[r2SCAN+SOC] (100) CsBi2F7 surface (Cmmm, no. 65), film 10.9 angstroms in thickness: EA = 3.7 eV
[rVV10] HfSnS2Te2 (P3m1, no. 156), bismuth-on-tellurium substitution (BiTe) (site 4 of 4), site fraction 1/12: substitutional energy = 1.5 eV
[hybrid DFT (HSE06)] GeSe (R-3m): calculated VBM–CBM gap = 0.2 eV; vs measured: GeSe (orthorhombic, Pnma): band gap 1.16 eV
[DFT (r2SCAN)] MgNiIn5 (P4/mmm, no. 123): a-axis lattice constant = 4.507 angstrom, lattice constant c = 7.590 angstrom
[DFT-PBEsol] Sc3C (R-3m), neutral C vacancy, 36-atom cell, Sc-rich: energy of formation = 0.1 eV
[hybrid DFT (HSE06)] (110) Fr2TlRhF6 surface (Fm-3m, no. 225), film 9.8 angstroms in thickness: calculated VBM–CBM gap = 3.5 eV
[DFT-PBEsol] (101) Ru2IrSi3 surface (P4/mmm, no. 123), film 5.6 angstroms in thickness (remark: doubtful): density of states N(E) averaged over approximately EF ± 0.2 eV = 0.469 states/eV per atom
[hybrid DFT (HSE06)] (110) CsCl-type KF surface, film 6.7 angstroms in thickness: calculated VBM–CBM gap = 6.2 eV; vs measured: bulk KF (phase not stated): band gap 10.8 eV (single crystal, direct)
[DFT-PBEsol] (001) Ca5Pt2 surface (C2/c, no. 15), film 11.2 angstroms in thickness: work function = 3.0 eV
[DFT (r2SCAN)] Nb5Ir7 (Pmm2, no. 25), neutral vacancy on the niobium sublattice (VNb) (site 3 of 3), 24-site supercell: average nearest-neighbor outward relaxation at the defect site = -0.045 angstrom, largest host-atom relaxation distance = 0.373 angstrom
[DD-PBE0] CdZn2S3 (P6_3mc, no. 186), magnesium-on-zinc substitution (MgZn) (site 2 of 2), site fraction 1/16: calculated largest energy gap near the Fermi level = 2.887 eV, calculated HOMO-LUMO gap = 2.887 eV
[HSEsol] (001) monoclinic NaSbS2 surface (C2/c, no. 15), film 11.3 angstroms in thickness: ionisation energy = 5.2 eV
[PET-OMat-S (machine-learned potential)] V3Te (Pm-3n, no. 223): formation energy = -0.1 eV atom⁻¹
[hybrid DFT (HSE06)] Cu2CdSiTe3S (Pc): average distance from S to its 4 nearest neighbors = 2.363 angstrom, average distance from Te to its 4 nearest neighbors = 2.643 angstrom
[r2SCAN+rVV10] Y2CrMoCSi2 (Cm): density of states N(E) averaged over approximately EF ± 0.4 eV = 0.373 states/eV per atom
[hybrid DFT (HSE06)] RhCoAl2 (Fm-3m, no. 225), ruthenium-on-cobalt substitution (RuCo), site fraction 1/8: density of states N(E) averaged over approximately EF ± 0.4 eV = 0.173 states/eV per atom
[DFT-PBEsol] Ti2Pt2Pd (P4/mbm), Ni substituting for Pt, 1 in 12: density of states N(E) averaged over approximately EF ± 0.4 eV = 0.724 states/eV per atom
[hybrid DFT (HSE06)] orthorhombic CaGe2O5, arsenic-on-oxygen substitution (AsO) (site 1 of 4), site fraction 1/20: calculated HOMO-LUMO gap = 1.017 eV, total spin moment per cell = 1 μB, maximum site-projected spin moment = 0.420 μB
[SCAN+rVV10] (010) CaMg2S3 surface (Immm, no. 71), film 5.4 angstroms in thickness: EA = 1.8 eV
[DFT-PBEsol] (10-11) HfNi6Si6 surface (P6/mmm, no. 191), film 11.1 angstroms in thickness: work function = 5.0 eV
[hybrid DFT (HSE06)] In2GaP2Sb (I-4m2), Pb substituting for In, 1 in 10: calculated largest energy gap near the Fermi level = 0.255 eV, calculated HOMO-LUMO gap = 0.000 eV
[hybrid DFT (HSE06)] (001) KScTi2O6 surface (C2/c, no. 15), film 11.7 angstroms in thickness: calculated minimum direct band gap = 5.071 eV
[DFT-PBEsol] Mg5Pd4Sn (P4/mmm, no. 123), indium-on-magnesium substitution (InMg) (site 3 of 3), site fraction 1/20: substitutional energy = 0.5 eV
[DFT (LDA)] Mg2Ta2Ir3 (R-3m): density of states N(E) averaged over approximately EF ± 0.4 eV = 0.407 states/eV per atom